Calculations on Sc2Pd2Ga3Al (Cm) with r2SCAN meta-GGA (remark: metallic, and in good metals electrons carry most of the heat) yield a B/G ratio of 2.09, a speed of longitudinal sound waves of 5.38 km s⁻¹, a sound velocity vT (shear mode) of 2.91 km s⁻¹, a Debye-averaged speed of sound of 3.25 km s⁻¹, a ΘD of 377 K and a κL,min of 0.95 W/m·K.
Calculations on ordered LaAu2Ga1.5Al0.5 (P-4m2, no. 115) with r2SCAN meta-GGA (remark: metallic, and in good metals electrons carry most of the heat) yield a B/G ratio of 2.82, a speed of longitudinal sound waves of 3.82 km s⁻¹, a sound velocity vT (shear mode) of 1.87 km s⁻¹, a Debye-averaged speed of sound of 2.11 km s⁻¹, a ΘD of 228 K and a κL,min of 0.56 W/m·K.
Calculations on Y12Ni6Si (Im-3, no. 204) with r2SCAN meta-GGA (remark: metallic, and in good metals electrons carry most of the heat) yield a B/G ratio of 2.44, a speed of longitudinal sound waves of 4.19 km s⁻¹, a sound velocity vT (shear mode) of 2.16 km s⁻¹, a Debye-averaged speed of sound of 2.41 km s⁻¹, a ΘD of 250 K and a κL,min of 0.57 W/m·K.
With r2SCAN meta-GGA, we obtain for ZrNiSi2 (Cmcm, no. 63) (remark: metallic, and in good metals electrons carry most of the heat) a B/G ratio of 2.12, a speed of longitudinal sound waves of 6.84 km s⁻¹, a sound velocity vT (shear mode) of 3.68 km s⁻¹, a Debye-averaged speed of sound of 4.11 km s⁻¹, a ΘD of 501 K and a κL,min of 1.3 W/m·K.
With r2SCAN meta-GGA, we obtain for Mg4AuIn3 (P4/mmm) (remark: metallic, and in good metals electrons carry most of the heat) a B/G ratio of 4.10, a speed of longitudinal sound waves of 3.35 km s⁻¹, a sound velocity vT (shear mode) of 1.44 km s⁻¹, a Debye-averaged speed of sound of 1.63 km s⁻¹, a ΘD of 174 K and a κL,min of 0.45 W/m·K.
With r2SCAN+U, we obtain for TiVO4 (I41md, no. 109) a B/G ratio of 2.17, a speed of longitudinal sound waves of 9.64 km s⁻¹, a sound velocity vT (shear mode) of 5.15 km s⁻¹, a Debye-averaged speed of sound of 5.75 km s⁻¹, a ΘD of 791 K and a κL,min of 2.4 W/m·K.
Calculations on ScMg4Hf (P4/mmm, no. 123) with r2SCAN meta-GGA (remark: metallic, and in good metals electrons carry most of the heat) yield a B/G ratio of 1.47, a speed of longitudinal sound waves of 5.04 km s⁻¹, a sound velocity vT (shear mode) of 3.01 km s⁻¹, a Debye-averaged speed of sound of 3.33 km s⁻¹, a ΘD of 353 K and a κL,min of 0.78 W/m·K.
Calculations on ordered Ba0.5Ca0.5SnO3 (Pmn21, no. 31) with r2SCAN meta-GGA yield a B/G ratio of 1.83, a speed of longitudinal sound waves of 6.53 km s⁻¹, a sound velocity vT (shear mode) of 3.67 km s⁻¹, a Debye-averaged speed of sound of 4.08 km s⁻¹, a ΘD of 512 K and a κL,min of 1.4 W/m·K.
With r2SCAN meta-GGA, we obtain for Ti3Ni4Al (P4/mmm, no. 123) (remark: metallic, and in good metals electrons carry most of the heat) a B/G ratio of 3.94, a speed of longitudinal sound waves of 5.99 km s⁻¹, a sound velocity vT (shear mode) of 2.61 km s⁻¹, a Debye-averaged speed of sound of 2.95 km s⁻¹, a ΘD of 373 K and a κL,min of 1.1 W/m·K.
Calculations on Mg2SbN (R-3m, no. 166) with r2SCAN meta-GGA (remark: metallic, and in good metals electrons carry most of the heat) yield a B/G ratio of 1.93, a speed of longitudinal sound waves of 5.44 km s⁻¹, a sound velocity vT (shear mode) of 3.01 km s⁻¹, a Debye-averaged speed of sound of 3.35 km s⁻¹, a ΘD of 391 K and a κL,min of 0.98 W/m·K.
Calculations on Mg5FeRh6 (Immm, no. 71) with r2SCAN meta-GGA (remark: metallic, and in good metals electrons carry most of the heat) yield a B/G ratio of 1.93, a speed of longitudinal sound waves of 5.54 km s⁻¹, a sound velocity vT (shear mode) of 3.07 km s⁻¹, a Debye-averaged speed of sound of 3.42 km s⁻¹, a ΘD of 418 K and a κL,min of 1.1 W/m·K.
With r2SCAN meta-GGA, we obtain for Sr2MgPd3Al4 (P-4m2, no. 115) (remark: metallic, and in good metals electrons carry most of the heat) a B/G ratio of 3.89, a speed of longitudinal sound waves of 4.40 km s⁻¹, a sound velocity vT (shear mode) of 1.93 km s⁻¹, a Debye-averaged speed of sound of 2.17 km s⁻¹, a ΘD of 235 K and a κL,min of 0.60 W/m·K.